Calculated properties

## (100)-oriented In₂Ga₂AlSb₅ surface [I4̄m2], 6.7 Å thick
PBEsol results
remark: doubtful
WF: 4.61 eV

## Ta5Pt [C2/m], (110) surface, 9.5 Å film
HSE06 results
WF: 3.66 eV